DFT results

| Compound | Symmetry | Method | Volume per atom [A^3/atom] |
|---|---|---|---|
| Mo4Cr2Nb3 | P-3m1 | r2SCAN | 15 |